* non-crystalline In-Zn oxide of metal composition In:Zn = 1:1, In atom (with a share of the trapped electrons; neighbours O at 2.12, 2.15, 2.20 and 2.33 Å; nearest metal In at 2.95 Å; 5.94 Å from the defect) at interstitial H (charge -1; as a hydroxyl; nearest metals Zn at 2.2 Å, Zn at 2.4 Å, In at 2.6 Å, In at 2.6 Å and In at 2.7 Å): LAK on r2SCAN geometries (remark: such values missed their lab check, which had only other elements; a learned potential made the glass; metals trap two of the electrons, and in HSE06 such forms are almost never as stable as charge +1; includes a lasting rearrangement of the glass) C_Q (e²qQ/h) of ¹¹⁵In -115 MHz, quadrupolar asymmetry parameter η_Q 0.43
* amorphous InGaZnO_x (In/Ga/Zn molar ratio 2/1/1), In atom (bonded to 5 O; 3.13 Å from the defect) at interstitial H (charge -1; as a hydroxyl; nearest metals In at 2.5 Å, In at 2.7 Å, Zn at 2.8 Å, Zn at 2.8 Å and In at 2.9 Å): DFT (r2SCAN) (remark: such values missed their lab check, which had only other elements; a learned potential made the glass; the structure isn't a minimum in HSE06; metals trap two of the electrons, and in HSE06 such forms are almost never as stable as charge +1; includes a lasting rearrangement of the glass; the sign means little, as η is near 1) C_Q (e²qQ/h) of ¹¹⁵In 215 MHz, quadrupolar asymmetry parameter η_Q 1
* a-InGaZnO4 at a low density of 5.24 g/cm³, In atom (bonded to 6 O at 2.04 to 2.44 Å), no defects, quench #4: r2SCAN with semicore states (remark: such values missed their lab check, which had only other elements; a learned potential made the glass; the sign means little, as η is near 1) C_Q (e²qQ/h) of ¹¹⁵In 364 MHz
* amorphous In2O3, In atom (bonded to 6 O; 3.41 Å from the defect) at interstitial H (charge +1; as a hydroxyl; nearest metals In at 2.6 Å, In at 2.6 Å, In at 2.7 Å, In at 3.1 Å and In at 3.3 Å): LAK on r2SCAN geometries (remark: such values missed their lab check, which had only other elements; a learned potential made the glass) C_Q (e²qQ/h) of ¹¹⁵In 191 MHz
* amorphous In-Ga-Zn oxide (In:Ga:Zn = 4:1:1), In atom (bonded to 6 O; to 5 O without the defect; 3.80 Å from the defect) at interstitial H (charge +1; as a hydroxyl; nearest metals Zn at 2.4 Å, In at 2.5 Å, In at 2.6 Å, In at 2.7 Å and In at 2.7 Å): LAK on r2SCAN geometries (remark: such values missed their lab check, which had only other elements; a learned potential made the glass) C_Q (e²qQ/h) of ¹¹⁵In 276 MHz
* non-crystalline In-Zn oxide of metal composition In:Zn = 5:1, In atom (bonded to 6 O; to 5 O without the defect; 2.59 Å from the defect) at interstitial H (charge -1; as a hydroxyl; nearest metals In at 2.5 Å, In at 2.6 Å, In at 2.6 Å, In at 2.7 Å and In at 3.0 Å): DFT (r2SCAN) (remark: such values missed their lab check, which had only other elements; a learned potential made the glass; it may ionize in a larger cell; metals trap two of the electrons, and in HSE06 such forms are almost never as stable as charge +1; includes a lasting rearrangement of the glass) C_Q (e²qQ/h) of ¹¹⁵In -233 MHz, quadrupolar asymmetry parameter η_Q 0.49
* amorphous InGaZnO_x (In/Ga/Zn molar ratio 10/1/1), In atom (with a share of the trapped electrons; neighbours O at 2.07, 2.16, 2.25 and 2.55 Å; nearest metal Ga at 2.57 Å; 5.26 Å from the defect) at interstitial H (charge -1; as a hydroxyl; nearest metals In at 2.6 Å, Ga at 2.7 Å, In at 2.7 Å, In at 3.1 Å and Zn at 3.2 Å): LAK on r2SCAN geometries (remark: such values missed their lab check, which had only other elements; a learned potential made the glass; metals trap two of the electrons, and in HSE06 such forms are almost never as stable as charge +1; includes a lasting rearrangement of the glass) C_Q (e²qQ/h) of ¹¹⁵In -373 MHz, quadrupolar asymmetry parameter η_Q 0.48
* amorphous InGaZnO_x (In/Ga/Zn molar ratio 5/1/3), In atom (bonded to 5 O at 2.10 to 2.21 Å), no defects, quench #2: r2SCAN with semicore states (remark: such values missed their lab check, which had only other elements; a learned potential made the glass) C_Q (e²qQ/h) of ¹¹⁵In -199 MHz
* non-crystalline In-Ga oxide of metal composition In:Ga = 1:2, In atom (with a share of the trapped electrons; neighbours O at 2.02, 2.12 and 2.19 Å; nearest metal Ga at 2.54 Å; 2.08 Å from the defect) at an O vacancy (charge 0; the missing O was bonded to 1 In and 2 Ga; nearest metals Ga at 1.4 Å, Ga at 2.0 Å, In at 2.1 Å, Ga at 3.4 Å and Ga at 3.4 Å): LAK on r2SCAN geometries (remark: such values missed their lab check, which had only other elements; a learned potential made the glass) C_Q (e²qQ/h) of ¹¹⁵In -475 MHz, quadrupolar asymmetry parameter η_Q 0.15
* amorphous InGaZnO_x (In/Ga/Zn molar ratio 1/1/2), In atom (bonded to 6 O; 3.69 Å from the defect) at an O vacancy holding two H (charge +2; as one H on metal and a hydroxyl; the missing O was bonded to 1 In, 1 Ga and 2 Zn; nearest metals In at 2.0 Å, Zn at 2.2 Å, Zn at 2.4 Å, Ga at 2.6 Å and Zn at 3.5 Å): HSE06 on r2SCAN geometries (remark: such values missed their lab check, which had only other elements; a learned potential made the glass; includes a lasting rearrangement of the glass) C_Q (e²qQ/h) of ¹¹⁵In 196 MHz
* amorphous In-Ga-Zn oxide (In:Ga:Zn = 1:2:1), In atom (bonded to 6 O; 2.89 Å from the defect) at interstitial H (charge -1; as H on metal; nearest metals Zn at 1.6 Å, In at 1.9 Å, Ga at 2.8 Å, In at 2.9 Å and In at 2.9 Å): HSE06 on r2SCAN geometries (remark: such values missed their lab check, which had only other elements; a learned potential made the glass; usually not the lowest form at this charge) C_Q (e²qQ/h) of ¹¹⁵In 305 MHz
* amorphous In-Zn oxide (In:Zn = 1:2), In atom (bonded to 6 O; 3.86 Å from the defect) at interstitial H (charge -1; as H on metal; nearest metals Zn at 1.5 Å, In at 2.2 Å, Zn at 2.5 Å, In at 2.6 Å and Zn at 2.8 Å): LAK on r2SCAN geometries (remark: such values missed their lab check, which had only other elements; a learned potential made the glass; usually not the lowest form at this charge; includes a lasting rearrangement of the glass) C_Q (e²qQ/h) of ¹¹⁵In 138 MHz
* amorphous InGaZnO_x (In/Ga/Zn molar ratio 2/2/1), In atom (bonded to 6 O; 2.64 Å from the defect) at interstitial H (charge +1; as a hydroxyl; nearest metals Zn at 2.3 Å, In at 2.5 Å, Zn at 2.6 Å, In at 2.6 Å and In at 2.8 Å): DFT (r2SCAN) (remark: such values missed their lab check, which had only other elements; a learned potential made the glass) C_Q (e²qQ/h) of ¹¹⁵In 148 MHz, quadrupolar asymmetry parameter η_Q 0.30
* amorphous InGaZnO_x (In/Ga/Zn molar ratio 4/2/3), In atom (bonded to 6 O; 3.99 Å from the defect) at interstitial H (charge -1; as H on metal; nearest metals In at 1.8 Å, Zn at 2.3 Å, In at 2.8 Å, Zn at 3.0 Å and Zn at 3.1 Å): HSE06 on r2SCAN geometries (remark: such values missed their lab check, which had only other elements; a learned potential made the glass; usually not the lowest form at this charge) C_Q (e²qQ/h) of ¹¹⁵In -135 MHz
* amorphous InGaZnO_x (In/Ga/Zn molar ratio 5/1/6), In atom (bonded to 5 O; 2.55 Å from the defect) at interstitial H (charge -1; as a hydroxyl; nearest metals Zn at 2.4 Å, Zn at 2.5 Å, In at 2.6 Å, In at 2.6 Å and In at 3.1 Å): HSE06 on r2SCAN geometries (remark: such values missed their lab check, which had only other elements; a learned potential made the glass; it may ionize in a larger cell; metals trap two of the electrons, and in HSE06 such forms are almost never as stable as charge +1; includes a lasting rearrangement of the glass) C_Q (e²qQ/h) of ¹¹⁵In -104 MHz
* amorphous InGaZnO_x (In/Ga/Zn molar ratio 3/1/1), In atom (bonded to 5 O; 3.83 Å from the defect) at an O vacancy (charge +2; the missing O was bonded to 2 In and 2 Zn; nearest metals In at 2.2 Å, In at 2.3 Å, Zn at 2.4 Å, Zn at 2.8 Å and Zn at 3.0 Å): HSE06 on r2SCAN geometries (remark: such values missed their lab check, which had only other elements; a learned potential made the glass) C_Q (e²qQ/h) of ¹¹⁵In 282 MHz